Computed values

Formula	Symmetry	Functional	Volume per atom [Å³ per atom]
TmCuO3	P63/mmc	r²SCAN	12